Simulation summary

corundum (aluminum(III) oxide), Cd substituting for Al, μ$_{tot}$(q = +1) = 2 μB, μ$_{tot}$(q = 0) = 1 μB by DFT (r2SCAN) (remark: the carrier changes its orbital on the way; a real capture probably passes through an excited state; such barriers missed their lab check, and real ones can be far lower) → classical thermal barrier for hole capture from the 1D configuration-coordinate model, starting charge state 0 0.01 eV, Marcus barrier for hole capture in charge state 0 0.01 eV
monoclinic hafnium(IV) oxide, Mn substituting for Hf, μ$_{tot}$(q = +1) = 4 μB, μ$_{tot}$(q = 0) = 3 μB by HISS (remark: the spin is unsure; the host also self-traps holes; such barriers missed their lab check, and real ones can be far lower) → classical thermal barrier for hole capture from the 1D configuration-coordinate model, starting charge state 0 0.01 eV, Marcus barrier for hole capture in charge state 0 0.02 eV
4H-carborundum, Ta interstitial defect, μ$_{tot}$(q = +4) = 1 μB, μ$_{tot}$(q = +3) = 0 μB by hybrid DFT (HSE06) (remark: the same atoms are lower as another defect; an unsure charge correction; such barriers missed their lab check, and real ones can be far lower) → classical thermal barrier for hole capture from the 1D configuration-coordinate model, starting charge state +3 0.02 eV, Marcus barrier for hole capture in charge state +3 0.02 eV
wurtzite GaN (space group P63mc), Be on Ga's site, net spin 1 μB at charge 0 and 0 μB at charge -1 by DD-r²SCAN (remark: this level is far from its measurements; such barriers missed their lab check, and real ones can be far lower) → classical electron trapping barrier from configuration-coordinate potential energy curves, defect charge 0 before capture 1.54 eV